Calculated properties

orthorhombic GaIn2Te2Se (Imm2, no. 44), (100)-oriented surface, thickness t = 4.2 Å
functional: PBEsol
surface energy per unit area: 0.33 J/m2

NbRhPtCu (I-4m2), (100) surface, 5.9 Å film
functional: LDA
remark: doubtful: it includes the strain energy of another functional's geometry
surface energy per unit area: 2.93 J/m2

tetragonal Al3Fe2 (I4/mmm, no. 139), (001)-oriented surface, thickness t = 14.2 Å
functional: WC
remark: doubtful: it includes the strain energy of another functional's geometry
surface energy per unit area: 1.36 J/m2

Ir6Al2B (Fm-3m), (111) surface, 9.1 Å film
functional: PBEsol
surface energy per unit area: 2.52 J/m2

UPt3 (P63/mmc), (0001) surface, 5.0 Å film
functional: PBEsol+SOC
remark: doubtful
surface energy per unit area: 1.57 J/m2

monoclinic Hf5MgN6 (C2/m, no. 12), (010)-oriented surface, thickness t = 4.7 Å
functional: PET-OMAD-S (machine-learned potential)
surface energy per unit area: 3.35 J/m2

Co4Cu (R-3m), (10-11) surface, 8.5 Å film
functional: r²SCAN
remark: doubtful: it includes the strain energy of another functional's geometry
surface energy per unit area: 2.42 J/m2

monoclinic SnMn2Sr2O8 (C2/m, no. 12), (110)-oriented surface, thickness t = 5.2 Å
functional: PET-OMat-S+D3(BJ) (machine-learned potential)
surface energy per unit area: 0.98 J/m2